Calculated properties

Formula & Symmetry & System & Functional & Surface energy [J/m²] \\
\hline
zircon-type BNbO$_4$ & - & (110) face, thickness t = 8.9 Å & SevenNet-0 (machine-learned potential) & 1.21 \\
NbMnP & Pnma & (010) face, thickness t = 5.4 Å & SevenNet-0 (machine-learned potential) & 2.18 \\
FeCoNi2 & Pmmm & (110) surface, 8.0 Å film & MACE-MPA-0 (machine-learned potential) & 2.15 \\
PdNiInSb & Pmn2$_1$ & (100) face, thickness t = 3.6 Å & PET-OMat-S (machine-learned potential) & 0.66 \\